Computed values

Q: What does G0W0 from r²SCAN give for PdSe2O5 in C2/c, no. 15?
A: The computed minimum direct gap minus fundamental gap from G0W0, excluding exciton binding is 0.00 eV.

Q: What does G0W0 from r²SCAN give for HfMgAc2S6 in P21/c, no. 14?
A: The computed minimum direct gap minus fundamental gap from G0W0, excluding exciton binding is 0.17 eV.

Task: estimate the G0W0 from r²SCAN result for kyawthuite (BiSbO4) in C2/c, no. 15.
Answer: computed minimum direct gap minus fundamental gap from G0W0, excluding exciton binding 0.06 eV

Q: What does G0W0 from r²SCAN give for YAG (Y3Al5O12) in Ia-3d?
A: The computed minimum direct gap minus fundamental gap from G0W0, excluding exciton binding is 0.00 eV.

Task: estimate the G0W0 from r²SCAN result for chalcopyrite ZnGeP2 in I-42d, no. 122.
Answer: computed minimum direct gap minus fundamental gap from G0W0, excluding exciton binding 0.11 eV

Q: What does G0W0 from r²SCAN give for Zr3O3N2 in Cmcm?
A: The computed minimum direct gap minus fundamental gap from G0W0, excluding exciton binding is 0.18 eV.

Task: estimate the G0W0 from r²SCAN result for La2TeO6 in P321.
Answer: computed minimum direct gap minus fundamental gap from G0W0, excluding exciton binding 0.00 eV

Q: What does G0W0 from r²SCAN give for Y7As3Se6 in C2/m, no. 12?
A: The computed minimum direct gap minus fundamental gap from G0W0, excluding exciton binding is 0.03 eV.

Task: estimate the G0W0 from r²SCAN result for AlCsSe2 in C2/c, no. 15.
Answer: computed minimum direct gap minus fundamental gap from G0W0, excluding exciton binding 0.01 eV

Q: What does G0W0 from r²SCAN give for Sc2IF5 in P4/mmm, no. 123?
A: The computed minimum direct gap minus fundamental gap from G0W0, excluding exciton binding is 0.07 eV.

Q: What does G0W0 from r²SCAN give for Na3SbO in Cmc21, no. 36?
A: The computed minimum direct gap minus fundamental gap from G0W0, excluding exciton binding is 0.06 eV.

Task: estimate the G0W0 from r²SCAN result for Ti2PbBaO6 in I4mm, no. 107.
Answer: computed minimum direct gap minus fundamental gap from G0W0, excluding exciton binding 0.08 eV

Task: estimate the G0W0 from r²SCAN result for Ga4Al2O7 in Cmc21.
Answer: computed minimum direct gap minus fundamental gap from G0W0, excluding exciton binding 0.00 eV

Task: estimate the G0W0 from r²SCAN result for Cd2Ca3O5 in Immm, no. 71.
Answer: computed minimum direct gap minus fundamental gap from G0W0, excluding exciton binding 0.19 eV

Task: estimate the G0W0 from r²SCAN result for LaTiTaO6 in P-31m.
Answer: computed minimum direct gap minus fundamental gap from G0W0, excluding exciton binding 0.04 eV

Q: What does G0W0 from r²SCAN give for RaBa3SrO9 in P4/nmm, no. 129?
A: The computed minimum direct gap minus fundamental gap from G0W0, excluding exciton binding is 0.00 eV.